Simulation summary

Compound, Symmetry, Method, Theoretical E_gap [eV]
rhombohedral Tl8Ge5O14, R-3c, HSE, 3.16
K6Si2H5S4F, C2, HSE, 4.90
triclinic GdLuGaAlO6, P-1, HSE, 6.71
hexagonal BaTa2MoO6, P-62m, G0W0 with spin-orbit coupling, 2.37